Calculated properties

## Ge, In–vacancy pair (In_{Ge}–V_{Ge}), at the measured lattice, charge 0, spin 1/2, about C2h symmetry, nucleus: Ge with 4 Ge at 2.44 to 2.45 Å, 4.13 Å from the atom with the most spin, mean of 4 alike
PBEsol on HSE06 geometries results
remark: probably depends on the cell's size; sensitive to the k-mesh; the isotropic part lacks core polarization
isotropic ⁷³Ge hyperfine constant: -3.67 MHz
uniaxial part (A∥ − A_iso)/2 of the Ge-73 hyperfine tensor: -0.37 MHz